crystal	symmetry	system	theory	remark	result
Ga4In4SSe7	Pm	-	r²SCAN+D3(BJ)	-	directionally averaged hole effective mass (harmonic mean) 0.274 m_e
stannous oxide	-	nanosheet, uniaxial ε = -3% along the shortest lattice translation	r2SCAN	-	directionally averaged hole effective mass (harmonic mean) 2.920 m_e; E(ε) − E(0) 0.016 meV per atom; uniaxial membrane stress (negative in compression) -0.055 N/m
GaIn3Se3S	P3m1	-	PBE+D3(BJ)	-	directionally averaged hole effective mass (harmonic mean) 0.146 m_e; G_VRH 16.13 GPa; Hill-averaged Young's modulus 40.76 GPa; elastic stiffness c11 70.70 GPa; elastic stiffness c12 24.16 GPa
ZrSi5C6	P3m1	-	GFN1-xTB (tight binding)	-	directionally averaged hole effective mass (harmonic mean) 1.254 m_e; elastic stiffness c11 347.5 GPa; elastic stiffness c12 111.0 GPa; elastic stiffness c13 81.37 GPa; elastic stiffness c33 345.5 GPa
Zn4PbS5	R3m	-	PBEsol	-	directionally averaged hole effective mass (harmonic mean) 0.541 m_e
WMoS3Te	P3m1	-1.5% biaxial strain in the (0001) plane	LDA	-	directionally averaged hole effective mass (harmonic mean) 0.876 m_e
yttrium oxyiodide	P4/nmm	-	PBE	-	directionally averaged hole effective mass (harmonic mean) 0.647 m_e
chalcopyrite-type NaPN2	-	(001)-plane biaxial strain: -2.4%, cell clamped out of plane	PBEsol	doubtful	directionally averaged hole effective mass (harmonic mean) 1.520 m_e
Nb2LuLaO8	I-4	-	mBJ	doubtful	directionally averaged hole effective mass (harmonic mean) 2.610 m_e
ordered In0.25Al0.75N	Cm	+1.5% axial strain in the [010] direction	r2SCAN	doubtful	directionally averaged hole effective mass (harmonic mean) 1.468 m_e
calcite-type gallium borate	R-3c	-0.5% axial strain in the [1-100] direction	LDA	doubtful	directionally averaged hole effective mass (harmonic mean) 1.394 m_e
CuBiF4	R-3m	-	r2SCAN	doubtful	directionally averaged hole effective mass (harmonic mean) 6.666 m_e